Simulation summary

Within DFT (r2SCAN), a neutral Mg vacancy in MgAl4O7 (C2/c) (48-atom cell, from the pure elements) is found to have a defect formation enthalpy ΔH_f of 10.45 eV.
A neutral Ru interstitial in LaRuRhAs2 (I-4m2) (25-atom cell, from the pure elements) was studied in PET-OMAD-S (machine-learned potential) (remark: doubtful: it relaxed to a cell whose proportions differ from the given one's by over 8%), where its defect formation enthalpy ΔH_f equals 2.30 eV.
The neutral germanium vacancy (site 3 of 3) in Ge₇Sn (R3) (32-atom cell, Ge-rich) was studied in SevenNet-l3i5 (machine-learned potential), where its defect formation enthalpy ΔH_f equals 0.68 eV.
A neutral Sb vacancy in Pd6InSb (P4/mmm) (32-atom cell, from the pure elements) was studied in hybrid DFT (HSE06) (remark: doubtful: it includes the strain energy of another functional's geometry), where its defect formation enthalpy ΔH_f equals 3.95 eV.